Calculated properties

When LiSmTeSe in R3m (1 + 1 superlattice) is calculated with HSE06, the largest spin moment on one atom is 4.978 μB.

We ran optPBE-vdW on Fe₆AlCd in Pm3̄ (1 + 1 superlattice) and found that its magnetic moment is 1.67 μB per atom.

When La₂Rh₂Pd₂BiSbAs₂ in P4mm (1 + 1 superlattice) is calculated with LDA, the calculated band gap is 0.00 eV.

When Na2SrS2 in P-3m1 is calculated with SCAN0, the calculated band gap is 4.95 eV.

We ran PBEsol on TaVIr₂ in P4/mmm (3 + 3 superlattice) and found that its formation energy is -0.51 eV per atom.

We ran vdW-DF2 on SrAu₂Sn₂ in P4/nmm and found that its calculated band gap is 0.00 eV.

When TaNbCo₆ in P4/mmm (1 + 1 superlattice) is calculated with r²SCAN, the density is 11.15 g/cm³, the mean distance to the nearest neighbour is 2.546 Å, the lattice constant a is 3.601 Å, the lattice constant c is 7.203 Å, the mean distance from Ta to its 12 nearest neighbours is 2.547 Å and the mean distance from Nb to its 12 nearest neighbours is 2.546 Å.

When NaLiPbGeBr₆ in R3 is calculated with PBEsol, the volume is 29.2 Å³ per atom.